1. (101) α-cristobalite SiO2 with an OCH3 density of 4.9 nm⁻², recoil ejection of SiO(CH3) from the surface, 31.68 eV of recoil energy imparted along the outward normal to the entire SiO(CH3) moiety, attached via 3 Si–O bonds with its Si lying 3.33 Å beneath the topmost atom, 1.63 nm² simulation cell, 0 K, single run: r2SCAN molecular dynamics mag. moment on the SiO(CH3) (atomic spheres, 5.3 fs) 0.00 μB, mag. moment on the SiO(CH3) (atomic spheres, 10.56 fs) 0.00 μB, mag. moment on the SiO(CH3) (atomic spheres, 16.57 fs) 0.24 μB, mag. moment on the SiO(CH3) (atomic spheres, 24.12 fs) 0.28 μB, mag. moment on the SiO(CH3) (atomic spheres, 31.28 fs) 0.05 μB, mag. moment on the SiO(CH3) (atomic spheres, 40.07 fs) 0.01 μB